DFT results

With binary-encounter-Bethe (BEB) theory on Hartree-Fock orbitals with an ωB97M-V threshold, we obtain for gaseous Sn(NEtMe)2 (name: bis(ethylmethylamido)tin) (remark: not checked against measurements) a total electron ionization cross section at 8 eV of 0.129 Å², a total electron ionization cross section at 10 eV of 0.867 Å², a total electron ionization cross section at 12 eV of 1.99 Å², a total electron ionization cross section at 15 eV of 4.21 Å², a total electron ionization cross section at 20 eV of 9.55 Å² and a total electron ionization cross section at 30 eV of 17.4 Å².

Calculations on gaseous TiH (name: titanium monohydride) with binary-encounter-Bethe (BEB) theory on Hartree-Fock orbitals with an ωB97M-V threshold (remark: not checked against measurements; Hartree-Fock's electronic state may differ from DFT's) yield a total electron ionization cross section at 8 eV of 0.481 Å², a total electron ionization cross section at 10 eV of 1.10 Å², a total electron ionization cross section at 12 eV of 1.92 Å², a total electron ionization cross section at 15 eV of 3.03 Å², a total electron ionization cross section at 20 eV of 4.23 Å² and a total electron ionization cross section at 30 eV of 5.25 Å².

With binary-encounter-Bethe (BEB) theory on Hartree-Fock orbitals with an ωB97M-V threshold, we obtain for gaseous Ru(CO)3(thf) (name: tricarbonyl(tetrahydrofuran)ruthenium) (remark: not checked against measurements; Hartree-Fock's electronic state may differ from DFT's) a total electron ionization cross section at 8 eV of 0.130 Å², a total electron ionization cross section at 10 eV of 0.794 Å², a total electron ionization cross section at 12 eV of 1.74 Å², a total electron ionization cross section at 15 eV of 3.27 Å², a total electron ionization cross section at 20 eV of 7.28 Å² and a total electron ionization cross section at 30 eV of 14.8 Å².

Calculations on gaseous Zr(NEt2)2 (name: bis(diethylamido)zirconium) with binary-encounter-Bethe (BEB) theory on Hartree-Fock orbitals with an ωB97M-V threshold (remark: not checked against measurements; its ionization threshold is unsure; Hartree-Fock's electronic state may differ from DFT's; a ground state's spin is unsure; spin-contaminated) yield a total electron ionization cross section at 8 eV of 1.24 Å², a total electron ionization cross section at 10 eV of 2.40 Å², a total electron ionization cross section at 12 eV of 3.73 Å², a total electron ionization cross section at 15 eV of 6.40 Å², a total electron ionization cross section at 20 eV of 12.7 Å² and a total electron ionization cross section at 30 eV of 22.0 Å².